CaNRh (P4₂/mmc, no. 131); DFT (LDA); ΔHf -0.84 eV atom⁻¹